Simulation summary

## breakdown of CH$_3$C already adsorbed on Si-terminated NbSi$_2$(10$\bar{1}$2) into CH$_3$* and adsorbed C
harmonic transition-state theory on optB88-vdW//rev-vdW-DF2 results
remark: the same calculation in rev-vdW-DF2 missed its lab check on barriers; the surface itself rearranges
base-10 logarithm of the forward reaction rate constant in s⁻¹ at 200 °C: -8.7
base-10 logarithm of the forward reaction rate constant in s⁻¹ at 300 °C: -4.8
base-10 logarithm of the forward reaction rate constant in s⁻¹ at 400 °C: -2.1
common logarithm of the rate constant of the back reaction in s⁻¹ per site, at 300 °C and unit coverages: -2.4

## Ru(PF$_3$)$_5$(ads) → Ru(PF$_3$)$_4$(ads) + PF$_3$(ads) on N-covered Ru(0001), initial N coverage 3.8 atoms nm⁻², 1.59 nm² cell
harmonic transition-state theory on rev-vdW-DF2 results
remark: this method missed its lab check on clean surfaces' barriers; the barrier may be too high, as the path starts above the reactants' lowest state; further bonds break past the saddle
base-10 logarithm of the forward reaction rate constant in s⁻¹ at 200 °C: 1.2
base-10 logarithm of the forward reaction rate constant in s⁻¹ at 300 °C: 3.2
base-10 logarithm of the forward reaction rate constant in s⁻¹ at 400 °C: 4.6
log10 of the reactive sticking probability at 300 °C, assuming no blocking by the layer: -9.9

## reaction Mo(PhMe)2* + O* → Mo(PhMe)* + cyclo[C(CH3)(O)CHCHCHCHCH]* on Mo(110)
harmonic transition-state theory on r2SCAN+rVV10//rev-vdW-DF2 results
remark: the same calculation in rev-vdW-DF2 missed its lab check on barriers; the path may rise further; only an estimate, as no saddle converged
log10 of the forward rate constant in s⁻¹ at 200 °C, per site at unit coverages: -0.4
log10 of the forward rate constant in s⁻¹ at 300 °C, per site at unit coverages: 1.7
log10 of the forward rate constant in s⁻¹ at 400 °C, per site at unit coverages: 3.2
common logarithm of the rate constant of the back reaction in s⁻¹ per site, at 300 °C and unit coverages: -12.2

## CHNH$_2$(a) → NH$_2$(a) + CH(a) on the (110) face of CsCl-prototype RuSi terminated by both Ru and Si
harmonic transition-state theory on rev-vdW-DF2 results
remark: this method missed its lab check on barriers
base-10 logarithm of the forward reaction rate constant in s⁻¹ at 200 °C: -1.6
base-10 logarithm of the forward reaction rate constant in s⁻¹ at 300 °C: 0.8
base-10 logarithm of the forward reaction rate constant in s⁻¹ at 400 °C: 2.5
common logarithm of the rate constant of the back reaction in s⁻¹ per site, at 300 °C and unit coverages: 1.8

## the reaction TiNBr* → TiBr* + N* on N/Ti-terminated TiN(100)
harmonic transition-state theory on optB88-vdW//rev-vdW-DF2 results
remark: the same calculation in rev-vdW-DF2 missed its lab check on barriers; the saddle has no imaginary mode on a rigid slab
base-10 logarithm of the forward reaction rate constant in s⁻¹ at 200 °C: -21.7
base-10 logarithm of the forward reaction rate constant in s⁻¹ at 300 °C: -15.8
base-10 logarithm of the forward reaction rate constant in s⁻¹ at 400 °C: -11.6
common logarithm of the rate constant of the back reaction in s⁻¹ per site, at 300 °C and unit coverages: 10.9

## reaction cyclo[C(CH2CH3)CH2CH2CHCH]* → EtCpH* + H* on Ir(211), EtCpH: 1-ethylcyclopentadiene
harmonic transition-state theory on RPBE//rev-vdW-DF2 results
base-10 logarithm of the forward reaction rate constant in s⁻¹ at 200 °C: 10.0
base-10 logarithm of the forward reaction rate constant in s⁻¹ at 300 °C: 10.5
base-10 logarithm of the forward reaction rate constant in s⁻¹ at 400 °C: 10.8
common logarithm of the rate constant of the back reaction in s⁻¹ per site, at 300 °C and unit coverages: 4.3

## the reaction Mo(NH2)F4* + H* → Mo(NH2)F3* + HF* on Mo/N-terminated β-Mo2N(001)
harmonic transition-state theory on rev-vdW-DF2 results
remark: this method missed its lab check on barriers; the barrier may be too low, as DFT didn't follow the whole path
log10 of the forward rate constant in s⁻¹ at 200 °C, per site at unit coverages: -8.1
log10 of the forward rate constant in s⁻¹ at 300 °C, per site at unit coverages: -4.2
log10 of the forward rate constant in s⁻¹ at 400 °C, per site at unit coverages: -1.4
common logarithm of the rate constant of the back reaction in s⁻¹ per site, at 300 °C and unit coverages: 5.6

## cleavage of the Al–N(CH₃)₂ bond in adsorbed Al(N(CH₃)₂)Cl₂, yielding AlCl₂* + N(CH₃)₂*, on Al/Co-terminated CoAl(110)
harmonic transition-state theory on rev-vdW-DF2 results
remark: this method missed its lab check on barriers
base-10 logarithm of the forward reaction rate constant in s⁻¹ at 200 °C: 7.7
base-10 logarithm of the forward reaction rate constant in s⁻¹ at 300 °C: 8.5
base-10 logarithm of the forward reaction rate constant in s⁻¹ at 400 °C: 9.1
common logarithm of the rate constant of the back reaction in s⁻¹ per site, at 300 °C and unit coverages: 10.0
log10 of the reactive sticking probability at 300 °C: 0.0

## surface reaction IrH(PF$_3$)$_2$(a) → IrH(PF$_3$)(a) + PF$_3$(a) over Si-terminated IrSi(011) (axes b < a < c)
harmonic transition-state theory on r2SCAN+rVV10//rev-vdW-DF2 results
remark: the same calculation in rev-vdW-DF2 missed its lab check on barriers
base-10 logarithm of the forward reaction rate constant in s⁻¹ at 200 °C: -4.7
base-10 logarithm of the forward reaction rate constant in s⁻¹ at 300 °C: -1.5
base-10 logarithm of the forward reaction rate constant in s⁻¹ at 400 °C: 0.8
common logarithm of the rate constant of the back reaction in s⁻¹ per site, at 300 °C and unit coverages: 0.4

## the reaction CH3N* → CH3* + N* on Si-terminated CoSi2(111)
harmonic transition-state theory on RPBE//rev-vdW-DF2 results
remark: the surface itself rearranges
base-10 logarithm of the forward reaction rate constant in s⁻¹ at 200 °C: -12.7
base-10 logarithm of the forward reaction rate constant in s⁻¹ at 300 °C: -8.2
base-10 logarithm of the forward reaction rate constant in s⁻¹ at 400 °C: -5.1

## CH$_3$CH$_2$CH$_2$(a) → CH$_3$CHCH$_2$(a) + H(a) on NiSi(111)-Ni/Si
harmonic transition-state theory on rev-vdW-DF2 results
remark: this method missed its lab check on barriers; the barrier may be too low, as DFT didn't follow the whole path
base-10 logarithm of the forward reaction rate constant in s⁻¹ at 200 °C: -0.8
base-10 logarithm of the forward reaction rate constant in s⁻¹ at 300 °C: 1.6
base-10 logarithm of the forward reaction rate constant in s⁻¹ at 400 °C: 3.3
common logarithm of the rate constant of the back reaction in s⁻¹ per site, at 300 °C and unit coverages: 0.1

## TiCl$_4$* + H* → TiCl$_3$* + HCl* on γ-TiAl(110) (Al termination)
harmonic transition-state theory on RPBE//rev-vdW-DF2 results
remark: may include the slab's own magnetism
log10 of the forward rate constant in s⁻¹ at 200 °C, per site at unit coverages: -7.0
log10 of the forward rate constant in s⁻¹ at 300 °C, per site at unit coverages: -3.3
log10 of the forward rate constant in s⁻¹ at 400 °C, per site at unit coverages: -0.6
common logarithm of the rate constant of the back reaction in s⁻¹ per site, at 300 °C and unit coverages: 9.4

## AlH$_2$(a) → AlH(a) + H(a) on RhAl(110)-Al/Rh
harmonic transition-state theory on optB88-vdW//rev-vdW-DF2 results
remark: the same calculation in rev-vdW-DF2 missed its lab check on barriers
base-10 logarithm of the forward reaction rate constant in s⁻¹ at 200 °C: 13.0
base-10 logarithm of the forward reaction rate constant in s⁻¹ at 300 °C: 13.0
base-10 logarithm of the forward reaction rate constant in s⁻¹ at 400 °C: 13.1
common logarithm of the rate constant of the back reaction in s⁻¹ per site, at 300 °C and unit coverages: 12.6

## MoSi$_2$(10$\bar{1}$1) surface reaction SiH$_2$I$_2$* → SiHI$_2$* + H* (hexagonal crystal structure, Si-terminated slab)
harmonic transition-state theory on rev-vdW-DF2 results
remark: this method missed its lab check on barriers; the saddle is mainly another motion than the bond's breaking; further bonds break past the saddle
base-10 logarithm of the forward reaction rate constant in s⁻¹ at 200 °C: 10.5
base-10 logarithm of the forward reaction rate constant in s⁻¹ at 300 °C: 10.8
base-10 logarithm of the forward reaction rate constant in s⁻¹ at 400 °C: 11.0
log10 of the reactive sticking probability at 300 °C: -0.8

## splitting of CH$_2$CH* into CH$_2$* + CH* on the mixed aluminum/nickel-terminated NiAl(110) surface
harmonic transition-state theory on rev-vdW-DF2 results
remark: this method missed its lab check on barriers
base-10 logarithm of the forward reaction rate constant in s⁻¹ at 200 °C: 1.4
base-10 logarithm of the forward reaction rate constant in s⁻¹ at 300 °C: 3.5
base-10 logarithm of the forward reaction rate constant in s⁻¹ at 400 °C: 4.9
common logarithm of the rate constant of the back reaction in s⁻¹ per site, at 300 °C and unit coverages: 7.1

## TiI₄(a) → TiI₃(a) + I(a) on Ti₅Si₃(0001)-Si/Ti
harmonic transition-state theory on r2SCAN+rVV10//rev-vdW-DF2 results
remark: the same calculation in rev-vdW-DF2 missed its lab check on barriers; run without spin, with rev-vdW-DF2's change with spin added; the program warned about an electronic state; the barrier may be far too high, as the path may not begin at the reactant's lowest pose; it probably has a faster way to split
base-10 logarithm of the forward reaction rate constant in s⁻¹ at 200 °C: 4.0
base-10 logarithm of the forward reaction rate constant in s⁻¹ at 300 °C: 5.4
base-10 logarithm of the forward reaction rate constant in s⁻¹ at 400 °C: 6.5
common logarithm of the rate constant of the back reaction in s⁻¹ per site, at 300 °C and unit coverages: -15.0
log10 of the reactive sticking probability at 300 °C: 0.0

## CH$_2$NH$_2$(ads) → CH$_2$(ads) + NH$_2$(ads) on W(110)
harmonic transition-state theory on optB88-vdW//rev-vdW-DF2 results
remark: the same calculation in rev-vdW-DF2 missed its lab check on barriers
base-10 logarithm of the forward reaction rate constant in s⁻¹ at 200 °C: 6.2
base-10 logarithm of the forward reaction rate constant in s⁻¹ at 300 °C: 7.5
base-10 logarithm of the forward reaction rate constant in s⁻¹ at 400 °C: 8.4
common logarithm of the rate constant of the back reaction in s⁻¹ per site, at 300 °C and unit coverages: -3.0

## surface decomposition of CH$_3$CH(CH$_3$)O* to CH$_3$CHCH$_3$* + O* on the Si termination of TiSi$_2$(111) in the C54 phase
harmonic transition-state theory on r2SCAN+rVV10//rev-vdW-DF2 results
remark: the same calculation in rev-vdW-DF2 missed its lab check on barriers
base-10 logarithm of the forward reaction rate constant in s⁻¹ at 200 °C: 3.0
base-10 logarithm of the forward reaction rate constant in s⁻¹ at 300 °C: 4.9
base-10 logarithm of the forward reaction rate constant in s⁻¹ at 400 °C: 6.2
common logarithm of the rate constant of the back reaction in s⁻¹ per site, at 300 °C and unit coverages: -1.6

## cleavage of CHNH$_2$* into NH$_2$* and CH* on MnP-type RhSi(011) terminated by Si (axis convention b < a < c)
harmonic transition-state theory on rev-vdW-DF2 results
remark: this method missed its lab check on barriers
base-10 logarithm of the forward reaction rate constant in s⁻¹ at 200 °C: 3.5
base-10 logarithm of the forward reaction rate constant in s⁻¹ at 300 °C: 5.0
base-10 logarithm of the forward reaction rate constant in s⁻¹ at 400 °C: 6.1
common logarithm of the rate constant of the back reaction in s⁻¹ per site, at 300 °C and unit coverages: 3.5

## CH$_2$CO(ads) → CH$_2$(ads) + CO(ads) on Pt(111)
harmonic transition-state theory on RPBE//rev-vdW-DF2 results
base-10 logarithm of the forward reaction rate constant in s⁻¹ at 200 °C: 3.6
base-10 logarithm of the forward reaction rate constant in s⁻¹ at 300 °C: 5.4
base-10 logarithm of the forward reaction rate constant in s⁻¹ at 400 °C: 6.6
common logarithm of the rate constant of the back reaction in s⁻¹ per site, at 300 °C and unit coverages: 1.8
log10 of the reactive sticking probability at 300 °C: -3.1

## *Al(N(CH$_3$)$_2$)3 + *ScCl$_3$ → *Al(N(CH$_3$)$_2$)3Cl + *ScCl$_2$ step over the Al–Sc-terminated Al$_3$Sc (111) facet
harmonic transition-state theory on r2SCAN+rVV10//rev-vdW-DF2 results
remark: the same calculation in rev-vdW-DF2 missed its lab check on barriers
log10 of the forward rate constant in s⁻¹ at 200 °C, per site at unit coverages: -2.1
log10 of the forward rate constant in s⁻¹ at 300 °C, per site at unit coverages: 0.4
log10 of the forward rate constant in s⁻¹ at 400 °C, per site at unit coverages: 2.1
common logarithm of the rate constant of the back reaction in s⁻¹ per site, at 300 °C and unit coverages: 9.1

## SiICH$_3$* → CH$_3$* + SiI* on Si-terminated tetragonal WSi$_2$(112)
harmonic transition-state theory on rev-vdW-DF2 results
remark: this method missed its lab check on barriers; the surface itself rearranges; a much lower path may exist
base-10 logarithm of the forward reaction rate constant in s⁻¹ at 200 °C: -0.2
base-10 logarithm of the forward reaction rate constant in s⁻¹ at 300 °C: 2.0
base-10 logarithm of the forward reaction rate constant in s⁻¹ at 400 °C: 3.6
common logarithm of the rate constant of the back reaction in s⁻¹ per site, at 300 °C and unit coverages: 0.4

## reaction TaCp(CO)* → Ta(Cp)* + CO* on Al-terminated Al3Ta(110)
harmonic transition-state theory on RPBE//rev-vdW-DF2 results
remark: a much lower path may exist; an earlier saddle may be higher
base-10 logarithm of the forward reaction rate constant in s⁻¹ at 200 °C: -4.3
base-10 logarithm of the forward reaction rate constant in s⁻¹ at 300 °C: -1.2
base-10 logarithm of the forward reaction rate constant in s⁻¹ at 400 °C: 1.0
common logarithm of the rate constant of the back reaction in s⁻¹ per site, at 300 °C and unit coverages: 5.0

## iodine transfer from adsorbed SiI$_3$N(C(CH$_3$)(NCH$_3$))(CH$_3$) to the Co/Si-terminated CoSi(100) surface leaving adsorbed SiI$_2$N(C(CH$_3$)(NCH$_3$))(CH$_3$)
harmonic transition-state theory on optB88-vdW//rev-vdW-DF2 results
remark: the same calculation in rev-vdW-DF2 missed its lab check on barriers; a lower, chelated state may have been missed; the saddle is mainly another motion than the bond's breaking
base-10 logarithm of the forward reaction rate constant in s⁻¹ at 200 °C: 13.0
base-10 logarithm of the forward reaction rate constant in s⁻¹ at 300 °C: 13.1
base-10 logarithm of the forward reaction rate constant in s⁻¹ at 400 °C: 13.1